First-principles data

HSE06 predicts that SrPdPO5 [C2/c, no. 15] has an electronic DOS in a window of about ±0.4 eV centered on the Fermi energy of 0.084 states/eV per atom.
optB88-vdW gives Ti3PtSi4 [Pm] an electronic DOS in a window of about ±0.4 eV centered on the Fermi energy of 0.609 states/eV per atom.
LDA (VWN) predicts that A15 Nb3Al [Pm-3n] has an electronic DOS in a window of about ±0.4 eV centered on the Fermi energy of 1.318 states/eV per atom.
rVV10 gives a neutral missing Te atom (site 1 of 5) in PtSeTe [P3m1, no. 156] (calculated in a cell of 45 atoms) an electronic DOS in a window of about ±0.4 eV centered on the Fermi energy of 0.400 states/eV per atom.